DFT results

crystal; case; functional; remark; electromechanical coupling kt² [%]
w-ZnO with 4.17% Y and 2.08% compensating vacancies on the cation sublattice; 0 GPa, Zn45Y2O48 quasirandom supercell, single configuration; hybrid DFT (HSE06); not checked against measurements; 8.3
Ca-substituted wurtzite ZnS (25% cation-site substitution); 0 GPa, Zn36Ca12S48 quasirandom supercell, single configuration; DFT (r2SCAN); not checked against measurements; 9.6
wurtzite GaN co-doped with Be (4.17% of cation sites) and Si (4.17% of cation sites); 0 GPa, Ga44Be2Si2N48 quasirandom supercell, single configuration; DFT (LDA); not checked against measurements; 1.5